Calculated properties

1. Na5TaO5 (C2/c, monoclinic), T = 600 K: r²SCAN median free path (heat carriers) 8.4 nm, median speed (heat carriers) 2.7 km/s, median lifetime (heat carriers) 2.8 ps
2. KDyS2 (R-3m, rhombohedral), conduction-band electrons: HSE06 Seebeck coefficient at 900 K (doping 1e+18 per cm³) -677 μV/K, Seebeck coefficient at 900 K (doping 1e+19 per cm³) -479 μV/K, Seebeck coefficient at 900 K (doping 1e+20 per cm³) -284 μV/K, Seebeck coefficient at 900 K (doping 1e+21 per cm³) -116 μV/K